Computed values

tetragonal CuGa3As2Te2 (#115) | r2SCAN+rVV10 | formation energy -0.36 eV atom⁻¹
rhombohedral Re3CoSi4 (#146) | r2SCAN meta-GGA | magnetization M 0.00 μB per atom
K6Bi2O (R-3), (11-20) surface | r2SCAN meta-GGA (remark: on (11−20), next to K and O) | H2 dissociated-state energy with the fragments next to each other (r2SCAN meta-GGA) -1.31 eV
(310) NbO-type tungsten mononitride surface | r2SCAN meta-GGA | work function φ 4.18 eV [measured: WN (phase not stated): work function 5 eV (capacitor top electrode material)]
triclinic Hf3ZrO8 (#2) | r2SCAN+rVV10 | cell volume per atom 11.5 Å³/atom
MgBe3Po2Te2 (P-4m2) | G₀W₀@r2SCAN | onset energy of fast electron-initiated impact ionization (G0W0) 6.5 eV | hole energy at the onset of rapid impact ionization from G₀W₀ 10.9 eV | one-shot GW lifetime of electrons 15 eV above the bottom of the conduction band 0.55 fs | calculated G₀W₀ QP energy gap taken as input to the ionization rates 2.92 eV
(010) monoclinic Bi2ZnTiMoO9 surface (#8) | HSE06, as a correction to r2SCAN+rVV10 | HSE06 ionization potential 9.80 eV | E_vac − E_CBM (HSE06, most stable face) 7.12 eV
rhombohedral Ba2YBiO6 (#148) | PBEsol, with faces that a learned potential relaxed and DFT didn't | formation energy of a 5 nm nanoparticle from MLIP-relaxed slabs (no DFT relaxation) -2.360 eV atom⁻¹
Sr2FeTiO6 (R-3m) | r2SCAN+U | first-step weight loss due to O2 release 1.4 %
tetragonal Ba2PdO2Cl2 (#139) | r2SCAN+rVV10 | formation energy -2.35 eV atom⁻¹
triclinic Ca3N4 (#2) | r2SCAN meta-GGA | largest atomic magnetic moment 0.24 μ_B | saturation magnetisation μ_0M_s 0.00 T | FM stabilisation energy against the most favourable competing order -26 meV per magnetic atom
Fe4RhPt4B (P1) | r2SCAN meta-GGA | largest atomic magnetic moment 3.28 μ_B | saturation magnetisation μ_0M_s 1.20 T | magnitude of the spin polarization at the Fermi level 39 % | FM stabilisation energy against the most favourable competing order 41.3 meV per magnetic atom
trigonal tellurium monoiodide (TeI) (#164), (0001) surface | r2SCAN+D4 | surface energy γ 0.07 J m-2
triclinic In2SiO5 (#2) | HSE06 hybrid DFT | calculated energy gap 4.13 eV
monoclinic Cu2In2TeS3 (#5) | r2SCAN meta-GGA | hydrogenic donor binding energy 5.9 meV | aB* of a hydrogen-like donor 93.4 angstrom | effective static dielectric constant seen by a point charge 13.2
tetragonal KGaTe2 (#140) | r2SCAN+rVV10 | cell volume per atom 31.5 Å³/atom